At the PBEsol level, Cs2CaMgAs2 (space group P-4m2) shows a c33 of 30.93 GPa, a c44 of 9.74 GPa, an isotropic Poisson ratio (VRH) of 0.244, a polycrystalline longitudinal sound velocity of 3.184 km s⁻¹, a vt (polycrystal) of 1.852 km s⁻¹ and a Debye temperature (elastic) of 191.3 K.